According to GGA-PBEsol, the (110) surface plane of As1 Li1 Se2 (C2/m, No. 12) (d_slab = 10.8 Å) has a mean NN distance of 2.462 Å, a z_max − z_min of the slab's atomic positions of 8.454 Å and a minimum distance between any two atoms of 2.337 Å.

According to GGA-PBEsol, the (112̄0) surface plane of CuPt-ordered InGaAs₂ (R3m, No. 160) (d_slab = 4.2 Å) has a mean NN distance of 2.455 Å, a z_max − z_min of the slab's atomic positions of 2.805 Å and a minimum distance between any two atoms of 2.399 Å.

According to GGA-PBEsol, the (112̄0) surface plane of ferroelectric lithium metaniobate (d_slab = 7.7 Å) has a mean NN distance of 1.884 Å, a z_max − z_min of the slab's atomic positions of 7.952 Å and a minimum distance between any two atoms of 1.759 Å.

At the GGA-PBE level, the (100) surface plane of cristobalite-type aluminium orthophosphate (I4̄, No. 82) (d_slab = 10.2 Å) shows a mean NN distance of 1.586 Å, a z_max − z_min of the slab's atomic positions of 9.417 Å and a minimum distance between any two atoms of 1.466 Å.

According to GGA-PBEsol, the (101̄0) surface plane of β-tantalum heminitride (d_slab = 18.2 Å) has a mean NN distance of 2.113 Å, a z_max − z_min of the slab's atomic positions of 16.69 Å and a minimum distance between any two atoms of 1.997 Å.

According to GGA-PBE, the (112̄0) surface plane of Bi1 Cd1 P1 Sn1 (R3m, No. 160) (d_slab = 4.5 Å) has a mean NN distance of 2.584 Å, a z_max − z_min of the slab's atomic positions of 2.869 Å and a minimum distance between any two atoms of 2.464 Å.

At the GGA-PBE level, the (11-20) surface of Ti2CN (R-3m) (7.6 Å film) shows a mean NN distance of 2.061 Å, a z_max − z_min of the slab's atomic positions of 6.120 Å and a minimum distance between any two atoms of 1.999 Å.

According to GGA-PBEsol, the (110) surface plane of Na1 Pb1 (P4/mmm, No. 123) (d_slab = 4.8 Å) has a mean NN distance of 3.243 Å, a z_max − z_min of the slab's atomic positions of 2.853 Å and a minimum distance between any two atoms of 3.079 Å.

At the GGA-PBE level, the (001) surface plane of Mg2 O3 Zn1 (Immm, No. 71) (d_slab = 18.1 Å) shows a mean NN distance of 2.089 Å, a z_max − z_min of the slab's atomic positions of 16.63 Å and a minimum distance between any two atoms of 2.011 Å.

According to DFT-LDA, the (100) surface of orthorhombic ZnGeN2 (Pna21) (5.4 Å film) has a mean NN distance of 1.795 Å, a z_max − z_min of the slab's atomic positions of 3.800 Å and a minimum distance between any two atoms of 1.764 Å.

At the GGA-PBE level, the (111) surface plane of Cu3Au-type PdCu₃ (d_slab = 4.3 Å) shows a mean NN distance of 2.580 Å, a z_max − z_min of the slab's atomic positions of 2.105 Å and a minimum distance between any two atoms of 2.572 Å.

At the GGA-PBE level, the (010) surface plane of orthorhombic lanthanum orthotantalate (d_slab = 15.0 Å) shows a mean NN distance of 2.035 Å, a z_max − z_min of the slab's atomic positions of 13.22 Å and a minimum distance between any two atoms of 1.881 Å.

At the rev-vdW-DF2 level, a 2D sheet of α-germanium(II) selenide (4 layers thick) shows a mean NN distance of 2.573 Å, a vertical height h between the lowest and highest atoms of 19.18 Å and an average interlayer spacing of 5.519 Å.

According to GGA-PBE, the (11-20) surface of MgSiO3 (R3c) (7.3 Å film) has a mean NN distance of 1.732 Å, a z_max − z_min of the slab's atomic positions of 6.904 Å and a minimum distance between any two atoms of 1.607 Å.

At the r²SCAN level, the (010) surface plane of Nb1 P2 Ta1 (Pmm2, No. 25) (d_slab = 14.9 Å) shows a mean NN distance of 2.489 Å, a z_max − z_min of the slab's atomic positions of 13.41 Å and a minimum distance between any two atoms of 2.376 Å.

According to GGA-PBEsol, the (100) surface plane of Ni1 Pt1 Si2 (Pmn2₁, No. 31) (d_slab = 10.5 Å) has a mean NN distance of 2.309 Å, a z_max − z_min of the slab's atomic positions of 8.714 Å and a minimum distance between any two atoms of 2.215 Å.

At the PBE+D3(BJ) level, a sheet of Sn2S3Se (Pmn21) (2 layers) shows a mean NN distance of 2.607 Å, a vertical height h between the lowest and highest atoms of 9.027 Å and an average interlayer spacing of 5.910 Å.

At the GGA-PBEsol level, the (110) surface plane of rock salt hafnium(III) nitride (d_slab = 12.7 Å) shows a mean NN distance of 2.188 Å, a z_max − z_min of the slab's atomic positions of 10.94 Å and a minimum distance between any two atoms of 2.130 Å.

At the GGA-PBE level, the (010) surface plane of Br4 K1 Sc1 (Cmmm, No. 65) (d_slab = 15.9 Å) shows a mean NN distance of 2.753 Å, a z_max − z_min of the slab's atomic positions of 14.37 Å and a minimum distance between any two atoms of 2.589 Å.

According to GGA-PBE, the (110) surface plane of Co3 Fe1 (P4/mmm, No. 123) (d_slab = 7.1 Å) has a mean NN distance of 2.457 Å, a z_max − z_min of the slab's atomic positions of 5.383 Å and a minimum distance between any two atoms of 2.433 Å.

At the GGA-PBEsol level, the (010) surface of PtPdGeSi (Pmc21) (18.3 Å film) shows a mean NN distance of 2.444 Å, a z_max − z_min of the slab's atomic positions of 16.99 Å and a minimum distance between any two atoms of 2.362 Å.

At the GGA-PBEsol level, the (001) surface plane of monoclinic zirconium(IV) oxide (P2₁/c, No. 14) (d_slab = 10.4 Å) shows a mean NN distance of 2.019 Å, a z_max − z_min of the slab's atomic positions of 9.968 Å and a minimum distance between any two atoms of 1.966 Å.

At the GGA-PBEsol level, the (11-20) surface of α-LiAlO2 (R-3m) (7.0 Å film) shows a mean NN distance of 1.870 Å, a z_max − z_min of the slab's atomic positions of 5.619 Å and a minimum distance between any two atoms of 1.766 Å.

At the GGA-PBE level, the (100) surface plane of Cl5 K4 Na1 (C2/m, No. 12) (d_slab = 19.1 Å) shows a mean NN distance of 2.994 Å, a z_max − z_min of the slab's atomic positions of 18.86 Å and a minimum distance between any two atoms of 2.862 Å.